Simulation summary

Q: What does r2SCAN give for tetragonal NaAgAl₂Se₄ (space group I4̄)?
A: The magnetization M is 0.00 Bohr magnetons per atom.

Task: estimate the r2SCAN+rVV10 result for orthorhombic ScSbS₃ (space group Pnma).
Answer: magnetization M 0.00 Bohr magnetons per atom